crystal & space group & method & E$_{hull}$ (compound itself excluded from the hull) [meV atom⁻¹] \\
\hline
monoclinic CaSi$_{2}$Sr$_{4}$ & C2/m & r²SCAN & 17 \\